DFT results

1. Mn6Co7 [R-3m]: MEAM (force field) lowest optical phonon at the zone centre (negative if imaginary) 72.75 cm⁻¹
2. InSbTe3 [Cmc21]: HSE06+D3 density 6.345 g/cm³, mean distance to the nearest neighbour 2.924 Å, lattice constant a 4.238 Å, lattice constant b 21.16 Å, lattice constant c 7.231 Å, mean distance from the Te site to its first shell of neighbours 3.030 Å